Simulation summary

According to RPBE on r²SCAN geometries, Ir diffusion via vacancies in NiAl [Pm-3m] (occupying the Ni lattice site, associated with a missing Ni atom) (remark: the same calculation in r2SCAN missed its lab check) has an activation energy of diffusion at a fixed vacancy concentration of 3.08 eV.
At the optB86b-vdW on r²SCAN geometries level, Na diffusion via vacancies in IrO2 [P42/mnm] (occupying the Ir lattice site, associated with a missing Ir atom) (remark: the same calculation in r2SCAN missed its lab check; a structure wasn't relaxed in its final electronic state; a saddle isn't fully relaxed) shows an activation energy of diffusion at a fixed vacancy concentration of 3.81 eV.
At the PBEsol on r²SCAN geometries level, Co migration by the vacancy mechanism in RhSi [Pnma] (on Rh's site, paired with a vacancy of Rh, axes b < a < c) (remark: the same calculation in r2SCAN missed its lab check; an upper bound) shows an activation energy of diffusion at a fixed vacancy concentration of 2.94 eV.
At the DFT (r2SCAN) level, La diffusion via vacancies in VN [P-6m2] (occupying the V lattice site, associated with a missing V atom) (remark: this method missed its lab check; a structure wasn't relaxed in its final electronic state) shows an activation energy of diffusion at a fixed vacancy concentration of 1.06 eV.
According to PBEsol on r²SCAN geometries, Fe diffusion via vacancies in HfN [Fm-3m] (occupying the Hf lattice site, associated with a missing Hf atom) (remark: the same calculation in r2SCAN missed its lab check) has an activation energy of diffusion at a fixed vacancy concentration of 3.12 eV.
According to optB86b-vdW on r²SCAN geometries, Au diffusion via vacancies in Ti2AlN [P63/mmc] (occupying the Al lattice site, associated with a missing Al atom) (remark: the same calculation in r2SCAN missed its lab check) has an activation energy of diffusion at a fixed vacancy concentration of 0.73 eV.
At the optB86b-vdW on r²SCAN geometries level, Ir diffusion via vacancies in Nb4N3 [I4/mmm] (occupying the Nb lattice site, associated with a missing Nb atom) (remark: the same calculation in r2SCAN missed its lab check) shows an activation energy of diffusion at a fixed vacancy concentration of 2.98 eV.
At the PBEsol on r²SCAN geometries level, Zr migration by the vacancy mechanism in TaN [P-62m] (on Ta's site, paired with a vacancy of Ta) (remark: the same calculation in r2SCAN missed its lab check; may not be converged with the cell's size) shows an activation energy of diffusion at a fixed vacancy concentration of 3.86 eV.